DFT results

Task: estimate the HSE06 result for the Bi(Si)-Te(Si) associate in Si (net spin 1 μB at charge +2 and 0 μB at charge +1) (remark: one charge is never the lowest (negative U); it has rearranged away from the named sites; the pair isn't bound at some charges).
Answer: (+/2+) CTL above the VBM 0.05 eV and (+/2+) CTL below the CBM 1.09 eV

Task: estimate the HSE06 result for the point defect Va(O) in ceria (CeO2) (space group Fm-3m, No. 225) (net spin 1 μB at charge +1 and 2 μB at charge 0).
Answer: (0/+) CTL above the VBM 2.99 eV and (0/+) CTL below the CBM 0.64 eV

Task: estimate the HSE06 result for Hf on Y's site next to a vacancy of O in cubic Y2O3 (space group Ia-3) (in its lowest form at each charge) (remark: not checked against measurements).
Answer: (-/0) CTL above the VBM 5.36 eV, pressure dependence of the (0/-1) level above EV, d(ET − EV)/dP 29 meV/GPa and pressure coefficient of the depth of the (0/-1) charge transition level below the conduction band edge 0 meV/GPa

Q: What does r2SCAN give for the point defect As(O) in monoclinic ZrO2 (space group P21/c, No. 14) (on the O site with 3 Zr neighbours at a mean 2.09 Å, net spin 0 μB at charge +7 and 1 μB at charge +6) (remark: it has rearranged away from the named sites; one charge is never the lowest (negative U); an unsure charge correction; this method missed its lab check)?
A: The (6+/7+) CTL above the VBM is 1.42 eV and the (6+/7+) CTL below the CBM is 2.73 eV.

Task: estimate the HSE06 result for the point defect Ru(Ga) in cubic Ga7AlAs8 (space group F-43m, No. 216) (an ordered alloy, on the 4a site with 4 As neighbours at a mean 2.46 Å) (remark: spin-orbit coupling matters here, and is left out; less sure for a partly filled d or f shell).
Answer: (0/+) CTL above the VBM 0.68 eV, (0/+) CTL below the CBM 0.80 eV, (-/0) CTL above the VBM 1.35 eV and (-/0) CTL below the CBM 0.13 eV

Q: What does r2SCAN give for the Ga(Al)-Va(O) associate in theta-Al2O3 (in its lowest form at each charge) (remark: not checked against measurements)?
A: The (-/0) CTL above the VBM is 5.43 eV, the pressure dependence of the (0/-1) level above EV, d(ET − EV)/dP is 18 meV/GPa and the pressure coefficient of the depth of the (0/-1) charge transition level below the conduction band edge is 26 meV/GPa.

Task: estimate the HSE06 result for the point defect Ir(C) in cubic C (space group Fd-3m, No. 227) (net spin 0 μB at charge +1 and 1 μB at charge 0).
Answer: (0/+) CTL above the VBM 3.13 eV and (0/+) CTL below the CBM 2.17 eV

Task: estimate the r²SCAN with HSE06 band edges result for Se on O's site in α-TeO2 (space group P41212) (remark: not converged with the cell's size; the host's gap may be too narrow).
Answer: (2+/4+) CTL above the VBM 1.25 eV and (2+/4+) CTL below the CBM 2.91 eV

Q: What does r2SCAN give for the B(Si)-Ge(Si) associate in alpha-quartz SiO2 (net spin 2 μB at charge +1 and 1 μB at charge 0, in a metastable form at charge 0) (remark: one charge would lose its carrier to a band; this method missed its lab check)?
A: The (0/+) CTL above the VBM is -0.17 eV and the (0/+) CTL below the CBM is 6.78 eV.

Q: What does HSE06 give for the point defect W(Mg) in tetragonal MgZnSe2 (space group P-4m2, No. 115) (an ordered alloy) (remark: spin-orbit coupling matters here, and is left out; less sure for a partly filled d or f shell; the host's gap may be too narrow)?
A: The (+/2+) CTL above the VBM is 1.44 eV, the (+/2+) CTL below the CBM is 1.50 eV, the (0/+) CTL above the VBM is 2.15 eV and the (0/+) CTL below the CBM is 0.79 eV.

Q: What does HSE06 give for Sr on Al's site in Al8SbAs7 (space group F-43m) (an ordered alloy, on the 16e site with 4 As neighbours at a mean 2.48 Å) (remark: may be too deep; not checked against measurements)?
A: The (-/0) CTL above the VBM is 0.36 eV and the (-/0) CTL below the CBM is 1.31 eV.

Task: estimate the HISS result for the point defect Co(Si) in zinc-blende SiC (net spin 3 μB at charge 0 and 4 μB at charge -1, in a metastable form at charge 0) (remark: the spin is unsure; this method missed its lab check).
Answer: (-/0) CTL above the VBM 1.08 eV and (-/0) CTL below the CBM 1.67 eV